Computed values

crystal & system & theory & remark & mean ICOHP of the intact Si–N back bonds before modification, for surface Si bonded to 1 Br of the added atoms [eV] & final-state average ICOHP of the unbroken back bonds to N of surface Si atoms having 1 added Br neighbors [eV] \\
\hline
rearranged NH2/NH-terminated amorphous Si3N4 after replacement of 3.4 NH2/nm² with Br & 1.16 nm² slab cell & r2SCAN+rVV10 & a rebuilt layer, which a real surface needn't reach; from a provisional projection; one patch of a glass that a learned potential made & -8.02 & -8.16 \\